Simulation summary

## a-InGaZnO4 model prepared by cooling at 3 K/ps, In atom (bonded to 5 O; 3.74 Å from the defect) at an O vacancy holding one H (charge +1; as H on metal; the missing O was bonded to 3 Ga; nearest metals Ga at 1.6 Å, Ga at 2.1 Å, Ga at 2.7 Å, Ga at 2.8 Å and In at 3.3 Å)
LAK on r²SCAN geometries results
remark: such values missed their lab check, which had only other elements; a learned potential made the glass; includes a lasting rearrangement of the glass
¹¹⁵In C_Q: -240 MHz